First-principles data

## Cu [Fm-3m], Mg-N pair (Mg on Cu's site and interstitial N), 108-site supercell, 4.05 Å apart, sharing 1 host neighbour, N beside 6 Cu
RPBE on rescaled r²SCAN geometries results
remark: not checked against measurements
binding energy Eb (positive values indicate an attractive interaction): 0.016 eV